Simulation summary

formula, system, functional, chlorine–gallium separation (2 closest Ga atoms neighbouring Cl or its initial position) [Å], Cl–Ga distance (3rd to 4th nearest Ga among the neighbors of Cl and of its initial site) [Å]
cubic GaP, "Cl atom occupying a P lattice site, neutral charge state, relaxed off-site Cl configuration", DFT (r2SCAN), 2.38, 2.90